| formula | space group | case | method | remark | result |
|---|---|---|---|---|---|
| perovskite BaTiO3 with 7 Sn for Ti in 8 formula units | - | one quasi-random cell, stress-free, space group Pm-3m, pseudocubic axes a ≤ b ≤ c | DFT (PBEsol) | not checked against measurements; its symmetry isn't settled | length of lattice vector a 4.103 angstrom; lattice constant b 4.103 angstrom; unit cell parameter c 4.103 angstrom; V_cell/Z 69.09 Å³; mean metal–anion–metal bridging angle between octahedra 180.0 degrees |
| amorphous Ga2O3 | - | Ga atom (bonded to 4 O and 1 H; to 5 O without the defect; 1.93 Å from the defect) at an O vacancy holding one H (charge +1; as H on metal; the missing O was bonded to 3 Ga; nearest metals Ga at 1.8 Å, Ga at 2.0 Å, Ga at 2.9 Å, Ga at 3.0 Å and Ga at 3.4 Å) | r2SCAN meta-GGA | such values missed their lab check; a learned potential made the glass | C_Q (e²qQ/h) of ⁷¹Ga 20.8 MHz; quadrupolar asymmetry 0.87 |
| hexagonal wurtzite Al0.67Sc0.33N(0001) slab between the Ti-terminated (111) surfaces of two TiN electrodes shorted together | - | 10 cation monolayers, alloy ordered with zigzag chains of the minor cation, misfit taken up by straining the rocksalt TiN, atomically abrupt interfaces, no domain walls, numbering starts at the interface with negative polarization charge | r2SCAN+rVV10 | not checked against measurements; the electrode is strained by up to 5.6% | out-of-plane polar offset Δz(cation–anion) at cation plane 1 0.63 angstrom; out-of-plane polar offset Δz(cation–anion) at cation plane 2 0.52 angstrom; out-of-plane polar offset Δz(cation–anion) at cation plane 3 0.53 angstrom; out-of-plane polar offset Δz(cation–anion) at cation plane 4 0.53 angstrom; out-of-plane polar offset Δz(cation–anion) at cation plane 5 0.53 angstrom; out-of-plane polar offset Δz(cation–anion) at cation plane 6 0.53 angstrom |
| 4-atom In cluster on bare NiSi(010), in the setting Pnma, whose b is the shortest axis | - | minimum-energy piled-up or vertical arrangement | r2SCAN+rVV10 | the thin slab distorts; the surface is metastable, as it has a lower form | shortest In-In distance in the cluster 2.93 angstrom; nearest-neighbour distance to surface Ni 2.52 angstrom; Bader net charge on the supported cluster (positive = electron-deficient) 1.02 e; sum of the Hirshfeld spin moments of the cluster atoms 0.0 Bohr magnetons; E_adh, frozen free-cluster reference (positive = bound) 7.48 eV |
| cubic Ru | Fm-3m | As substituting for Ru at an intrinsic stacking fault (ISF) on (111) | RPBE on rescaled r2SCAN geometries (VASP) | not checked against measurements; the reference site may not be converged | ΔE_seg (site adjacent to the fault plane, nearest position, negative = segregation favored) 0.491 eV; segregation energy at the lowest-energy site near the fault (negative = bound) -0.030 eV |
| an isolated pair of neutral O and Hf atoms | - | lowest electronic state found, relative to the separate atoms | scalar-relativistic Hartree-Fock | not checked against measurements; lacks spin-orbit coupling, which matters here | interaction energy at a separation of 1.4 Å -0.209 eV; interaction energy at a separation of 1.5 Å -2.983 eV |
| clean Mo(110) surface | - | reaction Mo(C6H6)2 → C12H11Mo* + H* (by C-H scission) at a full inhibitor layer of butanethiol (bound by BuSH → C4H9S* + ½ H2; 5.9 per nm²), less one molecule per cell,, A = 1.54 nm² per cell | optB88-vdW//r2SCAN+rVV10 | not checked against measurements; a spectator ligand has slipped on or left its metal; a structure isn't fully relaxed | apparent activation energy relative to the separated reactants 2.63 eV; ΔETS, inhibited minus uninhibited surface, each at its best site 5.26 eV; reaction energy from the separated reactants to the adsorbed products 1.59 eV |
| hydroxylated (001) surface of anatase TiO2 with 4.7 terminal OH groups per nm² | - | O atom (in C4H13N2OTi; bonded to H and Ti; accepting an H bond from O) of the adsorbed product of the step O-Ti(NMe2)3* + H2O → O-Ti(NMe2)2(OH)* + HNMe2 (earlier: Ti(NMe2)4 binds at O-H and loses NMe2 as HNMe2), adsorption density 0.78 nm⁻² | r2SCAN on r2SCAN+rVV10 geometries | the real surface's full reconstruction is left out; the product may have lower forms | O Bader charge (ground state) -1.22 e; QTAIM charge of O in the presence of the core hole, including the hole's charge -0.82 e; Bader electron gain ΔN of the adsorbate in response to core ionization (overestimates the transferred charge) 0.18 |